Calculated properties

Q: What does transition-state theory with Eckart tunneling on PW6B95-D3(BJ)//ωB97X-D3(BJ) give for the vapour-phase ligand metathesis SiH(N(CH3)2)3 + GeH4 → SiH2(N(CH3)2)2 + GeH3N(CH3)2 (remark: not checked against measurements)?
A: The base-10 logarithm of the limiting high-pressure rate constant k_∞ in cm³ molecule⁻¹ s⁻¹ at 100 °C is -33.1, the base-10 logarithm of the limiting high-pressure rate constant k_∞ in cm³ molecule⁻¹ s⁻¹ at 200 °C is -29.1, the base-10 logarithm of the limiting high-pressure rate constant k_∞ in cm³ molecule⁻¹ s⁻¹ at 300 °C is -26.5 and the base-10 logarithm of the limiting high-pressure rate constant k_∞ in cm³ molecule⁻¹ s⁻¹ at 400 °C is -24.7.

Task: estimate the transition-state theory with Eckart tunneling on ωB97M-V//ωB97X-D3(BJ) result for the gas-phase protolysis W(CH3)5F + HF → W(CH3)4F2 + CH4 (remark: this method missed its lab check on rates).
Answer: base-10 logarithm of the limiting high-pressure rate constant k_∞ in cm³ molecule⁻¹ s⁻¹ at 100 °C -17.1, base-10 logarithm of the limiting high-pressure rate constant k_∞ in cm³ molecule⁻¹ s⁻¹ at 200 °C -16.5, base-10 logarithm of the limiting high-pressure rate constant k_∞ in cm³ molecule⁻¹ s⁻¹ at 300 °C -16.1 and base-10 logarithm of the limiting high-pressure rate constant k_∞ in cm³ molecule⁻¹ s⁻¹ at 400 °C -15.8

Q: What does transition-state theory with Eckart tunneling on CCSD(T)//ωB97X-D3(BJ) give for the gas-phase abstraction CoCl2 + SiCl3 → CoCl + SiCl4 (remark: not checked against measurements; in ωB97M-V at 300 °C it's limited by collisions, so only an upper bound; overstated, as the saddle lies below the reactants; its basis overbinds saddles with such heavy atoms, so the barrier is probably too low)?
A: The base-10 logarithm of the limiting high-pressure rate constant k_∞ in cm³ molecule⁻¹ s⁻¹ at 100 °C is -9.6, the base-10 logarithm of the limiting high-pressure rate constant k_∞ in cm³ molecule⁻¹ s⁻¹ at 200 °C is -9.5, the base-10 logarithm of the limiting high-pressure rate constant k_∞ in cm³ molecule⁻¹ s⁻¹ at 300 °C is -9.5 and the base-10 logarithm of the limiting high-pressure rate constant k_∞ in cm³ molecule⁻¹ s⁻¹ at 400 °C is -9.4.

Q: What does transition-state theory with Eckart tunneling on PBE0-D3(BJ)//ωB97X-D3(BJ) give for the homogeneous gas reaction in which Pt(CH3)2(CO) oxidatively adds N2H4 to afford Pt(CH3)2(NH2)2(CO) (remark: the same calculation in ωB97M-V missed its lab check on rates; spin-contaminated; may be far slower at low pressure)?
A: The base-10 logarithm of the limiting high-pressure rate constant k_∞ in cm³ molecule⁻¹ s⁻¹ at 100 °C is -33.9, the base-10 logarithm of the limiting high-pressure rate constant k_∞ in cm³ molecule⁻¹ s⁻¹ at 200 °C is -29.8, the base-10 logarithm of the limiting high-pressure rate constant k_∞ in cm³ molecule⁻¹ s⁻¹ at 300 °C is -27.1 and the base-10 logarithm of the limiting high-pressure rate constant k_∞ in cm³ molecule⁻¹ s⁻¹ at 400 °C is -25.1.

Q: What does transition-state theory with Eckart tunneling on r2SCAN-D4//ωB97X-D3(BJ) give for the homogeneous gas reaction in which Co(CH2CHCH2)(CO)2 oxidatively adds CH3OH to afford CoH(CH2CHCH2)(CH3O)(CO)2 (remark: the same calculation in ωB97M-V missed its lab check on rates; may be far slower at low pressure)?
A: The base-10 logarithm of the limiting high-pressure rate constant k_∞ in cm³ molecule⁻¹ s⁻¹ at 100 °C is -28.8, the base-10 logarithm of the limiting high-pressure rate constant k_∞ in cm³ molecule⁻¹ s⁻¹ at 200 °C is -25.9, the base-10 logarithm of the limiting high-pressure rate constant k_∞ in cm³ molecule⁻¹ s⁻¹ at 300 °C is -23.9 and the base-10 logarithm of the limiting high-pressure rate constant k_∞ in cm³ molecule⁻¹ s⁻¹ at 400 °C is -22.5.

Q: What does transition-state theory with Eckart tunneling on PBE0-D3(BJ)//ωB97X-D3(BJ) give for the gas-phase formation of SiCl(CH3)2(SCH3) and CH4 from SiCl(CH3)3 and CH3SH by protonolysis (remark: the same calculation in ωB97M-V missed its lab check on rates)?
A: The base-10 logarithm of the limiting high-pressure rate constant k_∞ in cm³ molecule⁻¹ s⁻¹ at 100 °C is -41.9, the base-10 logarithm of the limiting high-pressure rate constant k_∞ in cm³ molecule⁻¹ s⁻¹ at 200 °C is -36.1, the base-10 logarithm of the limiting high-pressure rate constant k_∞ in cm³ molecule⁻¹ s⁻¹ at 300 °C is -32.4 and the base-10 logarithm of the limiting high-pressure rate constant k_∞ in cm³ molecule⁻¹ s⁻¹ at 400 °C is -29.7.

Q: What does transition-state theory with Eckart tunneling on r2SCAN-D4//ωB97X-D3(BJ) give for the gas-phase protolysis Zr(N(CH3)2)4 + N2H4 → Zr(N(CH3)2)3(NH2NH) + HN(CH3)2 (remark: the same calculation in ωB97M-V missed its lab check on rates; overstated, as the saddle lies below the reactants)?
A: The base-10 logarithm of the limiting high-pressure rate constant k_∞ in cm³ molecule⁻¹ s⁻¹ at 100 °C is -13.2, the base-10 logarithm of the limiting high-pressure rate constant k_∞ in cm³ molecule⁻¹ s⁻¹ at 200 °C is -13.6, the base-10 logarithm of the limiting high-pressure rate constant k_∞ in cm³ molecule⁻¹ s⁻¹ at 300 °C is -13.8 and the base-10 logarithm of the limiting high-pressure rate constant k_∞ in cm³ molecule⁻¹ s⁻¹ at 400 °C is -13.9.

Q: What does transition-state theory with Eckart tunneling on r2SCAN-D4//ωB97X-D3(BJ) give for the gas-phase formation of Ta(OH)3Cl2 and HCl from Ta(OH)2Cl3 and H2O by protonolysis (remark: the same calculation in ωB97M-V missed its lab check on rates)?
A: The base-10 logarithm of the limiting high-pressure rate constant k_∞ in cm³ molecule⁻¹ s⁻¹ at 100 °C is -12.8, the base-10 logarithm of the limiting high-pressure rate constant k_∞ in cm³ molecule⁻¹ s⁻¹ at 200 °C is -12.9, the base-10 logarithm of the limiting high-pressure rate constant k_∞ in cm³ molecule⁻¹ s⁻¹ at 300 °C is -13.0 and the base-10 logarithm of the limiting high-pressure rate constant k_∞ in cm³ molecule⁻¹ s⁻¹ at 400 °C is -13.0.